Simulation summary

Compound	Space group	Method	Remark	Enthalpy of mixing ΔH_mix from the Ama2 end members CuAlSTe and CuAlSSe [meV/atom]
Cu4Al4S4TeSe3	Pm	LDA	doubtful: it includes the strain energy of another functional's geometry	9.952